Simulation summary

crystal  symmetry  functional  result
Ca2Co2RhIr2B4  Fmmm  r2SCAN meta-GGA  average Bader volume of Ca 12.4 Å3; average Bader volume of Co 12.3 Å3; average Bader volume of Rh 17.7 Å3; average Bader volume of Ir 17.9 Å3; average Bader volume of B 9.4 Å3
Ba3GaO  Pnma  r2SCAN+rVV10  average Bader volume of Ba 30.1 Å3; average Bader volume of Ga 48.7 Å3; average Bader volume of O 16.3 Å3
Y2ZrIr2  Immm  r2SCAN meta-GGA  average Bader volume of Y 16.1 Å3; average Bader volume of Zr 19.2 Å3; average Bader volume of Ir 29.8 Å3
In5I6  C2/m  r2SCAN+rVV10  average Bader volume of In 28.9 Å3; average Bader volume of I 48.5 Å3
ZrMnB4  Pbam  r2SCAN meta-GGA  average Bader volume of Zr 11.6 Å3; average Bader volume of Mn 9.0 Å3; average Bader volume of B 8.3 Å3
C15H6F3NO6S  P-1  r2SCAN+rVV10  average Bader volume of C 9.0 Å3; average Bader volume of H 5.2 Å3; average Bader volume of O 16.0 Å3; average Bader volume of N 20.9 Å3; average Bader volume of S 5.3 Å3; average Bader volume of F 15.3 Å3
La3ONTe2  Pnma  r2SCAN+rVV10  average Bader volume of La 21.9 Å3; average Bader volume of O 13.8 Å3; average Bader volume of N 17.6 Å3; average Bader volume of Te 45.6 Å3
C2H5Cu2N5O5S  P21/c  r2SCAN+rVV10  average Bader volume of Cu 10.0 Å3; average Bader volume of C 4.9 Å3; average Bader volume of O 15.2 Å3; average Bader volume of N 12.4 Å3; average Bader volume of H 3.0 Å3; average Bader volume of S 3.6 Å3
Sc4SiPSe2  P2/m  r2SCAN meta-GGA  average Bader volume of Sc 11.2 Å3; average Bader volume of Si 29.3 Å3; average Bader volume of P 28.1 Å3; average Bader volume of Se 29.4 Å3
CaFeSnF6  P42nm  r2SCAN+U  average Bader volume of Ca 11.9 Å3; average Bader volume of Fe 10.6 Å3; average Bader volume of Sn 20.6 Å3; average Bader volume of F 16.4 Å3
NbPd5Al  P4/mmm  r2SCAN meta-GGA  average Bader volume of Nb 12.9 Å3; average Bader volume of Pd 18.1 Å3; average Bader volume of Al 5.6 Å3
Hf3Ni2Pd2P4  Pm  r2SCAN meta-GGA  average Bader volume of Hf 12.8 Å3; average Bader volume of Ni 11.8 Å3; average Bader volume of Pd 17.2 Å3; average Bader volume of P 18.5 Å3
Cu3Si2  R-3m  r2SCAN meta-GGA  average Bader volume of Cu 11.7 Å3; average Bader volume of Si 13.0 Å3
La4PNS2  P2/m  r2SCAN meta-GGA  average Bader volume of La 22.1 Å3; average Bader volume of P 29.5 Å3; average Bader volume of N 19.5 Å3; average Bader volume of S 28.9 Å3
Au4GaSb  P-1  r2SCAN meta-GGA  average Bader volume of Au 21.2 Å3; average Bader volume of Ga 13.5 Å3; average Bader volume of Sb 20.5 Å3
Ba4PCl5  Immm  r2SCAN+rVV10  average Bader volume of Ba 28.2 Å3; average Bader volume of P 43.6 Å3; average Bader volume of Cl 36.1 Å3
Ca2IrGe2  P4/mbm  r2SCAN meta-GGA  average Bader volume of Ca 13.5 Å3; average Bader volume of Ir 28.8 Å3; average Bader volume of Ge 22.8 Å3
Mg3In4Sn2  C2/c  r2SCAN meta-GGA  average Bader volume of Mg 8.3 Å3; average Bader volume of In 31.3 Å3; average Bader volume of Sn 34.8 Å3
Sr8Pd2P  C2/m  r2SCAN+rVV10  average Bader volume of Sr 36.0 Å3; average Bader volume of Pd 61.0 Å3; average Bader volume of P 45.3 Å3
Ag7In2Ga2  C2/m  r2SCAN meta-GGA  average Bader volume of Ag 18.9 Å3; average Bader volume of In 20.5 Å3; average Bader volume of Ga 16.4 Å3
ZrTiCoIr  F-43m  r2SCAN meta-GGA  average Bader volume of Zr 12.6 Å3; average Bader volume of Ti 10.1 Å3; average Bader volume of Co 15.5 Å3; average Bader volume of Ir 25.2 Å3
Sc8NiZn2  C2/m  r2SCAN meta-GGA  average Bader volume of Sc 15.2 Å3; average Bader volume of Ni 37.0 Å3; average Bader volume of Zn 34.9 Å3
Y2Co2Cu  Immm  r2SCAN meta-GGA  average Bader volume of Y 16.4 Å3; average Bader volume of Co 19.4 Å3; average Bader volume of Cu 18.7 Å3
C16H12FNO2S  P-1  r2SCAN+rVV10  average Bader volume of C 10.5 Å3; average Bader volume of H 6.2 Å3; average Bader volume of O 17.6 Å3; average Bader volume of N 22.5 Å3; average Bader volume of S 5.4 Å3; average Bader volume of F 14.4 Å3
ScTiAg  Cmcm  r2SCAN meta-GGA  average Bader volume of Sc 12.4 Å3; average Bader volume of Ti 19.6 Å3; average Bader volume of Ag 24.9 Å3
CH6LiN5O5  P21/c  r2SCAN+rVV10  average Bader volume of Li 3.1 Å3; average Bader volume of C 5.5 Å3; average Bader volume of O 17.7 Å3; average Bader volume of N 12.2 Å3; average Bader volume of H 1.8 Å3
Ca4TbO(BO3)3  Cm  r2SCAN meta-GGA  average Bader volume of Ca 11.8 Å3; average Bader volume of Tb 14.2 Å3; average Bader volume of B 1.6 Å3; average Bader volume of O 15.7 Å3
Hf2ZrAuN  P4/mmm  r2SCAN meta-GGA  average Bader volume of Hf 14.8 Å3; average Bader volume of Zr 14.3 Å3; average Bader volume of Au 30.1 Å3; average Bader volume of N 11.6 Å3
Sc7Rh2S2  Imm2  r2SCAN meta-GGA  average Bader volume of Sc 13.1 Å3; average Bader volume of Rh 34.2 Å3; average Bader volume of S 25.8 Å3
CaAlGeF  P4/nmm  r2SCAN meta-GGA  average Bader volume of Ca 13.0 Å3; average Bader volume of Al 8.2 Å3; average Bader volume of Ge 36.8 Å3; average Bader volume of F 13.7 Å3
NdSF  P4/nmm  r2SCAN meta-GGA  average Bader volume of Nd 16.8 Å3; average Bader volume of S 25.4 Å3; average Bader volume of F 11.8 Å3
Y2MgSn2  Immm  r2SCAN meta-GGA  average Bader volume of Y 19.1 Å3; average Bader volume of Mg 9.9 Å3; average Bader volume of Sn 42.4 Å3